According to r²SCAN+rVV10, Sr2HfRuO6 (strontium hafnium ruthenium oxide) (space group C2/m) (remark: doubtful: it includes the strain energy of another functional's geometry) has an enthalpy of formation of -3.0 eV/atom.

At the LDA level, CdZnO2 (cadmium zinc oxide) (space group R-3m) (at a pressure of 12 GPa) shows a mean atomic volume of 10 Å3/atom.